Simulation summary

[PBEsol on HSE06 geometries] α-Al2O3 [R-3c], C on O's site next to Cl on O's site, charge 0, spin 1/2, about C1 symmetry, nucleus: Al with 5 O at 1.86 to 2.08 Å and 1 C at 1.90 Å, 1.9 Å from the atom with the most spin (remark: the isotropic part lacks core polarization): isotropic hyperfine parameter a for ²⁷Al = -14.0 MHz, b(²⁷Al) = (A∥ − A_iso)/2 = 3.51 MHz
[PBEsol on HSE06 geometries] wurtzite AlN [P63mc], O on N's site next to Ti on Al's site, charge +1, spin 1/2, about Cs symmetry, nucleus: Al with 4 N at 1.88 to 1.89 Å, 3.23 Å from the atom with the most spin (remark: the isotropic part lacks core polarization): isotropic hyperfine parameter a for ²⁷Al = 23.9 MHz, b(²⁷Al) = (A∥ − A_iso)/2 = 1.60 MHz